{"formula": "CuBrCl", "sg": "Cm", "xc": "r2SCAN+rVV10", "magnetic moment per atom [μB/atom]": 0.00}
{"formula": "Hf2Co17", "sg": "R-3m", "xc": "r²SCAN", "cell volume per atom [Å3/atom]": 11.9}